Computed values

When bulk Cu2O (Pn-3m) is measured, the band gap is 2.17 eV (0 K).
Task: estimate the BEEF-vdW result for the (101) surface of Cu2O in P43212, no. 96 (d_slab = 7.0 Å) (remark: doubtful: the cells may differ in a second way, such as a distortion that only some of them made, so their differences needn't come from the stated change).
Answer: calculated smallest direct gap 1.028 eV

Task: estimate the HLE16 result for the (010) surface of In2AlNP2 in Imm2, no. 44 (d_slab = 3.9 Å).
Answer: calculated smallest direct gap 1.372 eV